HISS run on an O vacancy with added NH near the interface of amorphous SiO2 on amorphous InGaZnO4 (model 2), 1.3 Å into the amorphous InGaZnO4 from interface 2 (remark: one site in one model; a metastable level in HSE06; includes a wider rearrangement of the stack; its depth differs with its charge; the same calculation in HSE06 missed its lab check) finished: +2/+1 CTL referenced to the VBM of amorphous InGaZnO4 = 2.45 eV